{"formula": "monoclinic N3O8Ti7", "sg": "#12", "xc": "DFT (r2SCAN)", "reflectivity difference ΔR between polarisations at λ = 555 nm [points]": 5}
{"formula": "AlNb4V3O16", "sg": "Pmm2", "xc": "r²SCAN+U", "cell volume per atom [Å^3/atom]": 10.9}
{"formula": "rhombohedral CaN4Ta2", "sg": "#166", "xc": "rev-vdW-DF2", "cell volume per atom [Å^3/atom]": 14.1}
{"formula": "PoSe3", "sg": "P-3m1", "xc": "optB86b-vdW", "net magnetization [μ_B/atom]": 0.00}
{"formula": "monoclinic B3Be2C2N7", "sg": "#8", "case": "(021)-oriented surface", "xc": "r²SCAN+rVV10", "surface formation energy [J/m2]": 0.97}
{"formula": "CsAu2", "sg": "Immm", "xc": "DFT (r2SCAN)", "intermediate-to-maximum principal plasma frequency ratio": 0.86, "solar absorptivity of a planar surface [%]": 54, "quasi-static Q_LSPR (−ε_1/ε_2) at 1550 nm": 2.48, "optical reflectivity at a wavelength of 1550 nm [%]": 70, "reflectivity difference ΔR between polarisations at λ = 1550 nm [points]": 69}
{"formula": "GaAl3Te6", "sg": "P1", "xc": "r²SCAN+rVV10", "calculated Kane energy E_P of the lowest direct interband transition [eV]": 0.02}
{"formula": "monoclinic B2NiW", "sg": "#12", "xc": "DFT (r2SCAN)", "modulus of elasticity in shear [GPa]": 162, "Young modulus [GPa]": 412}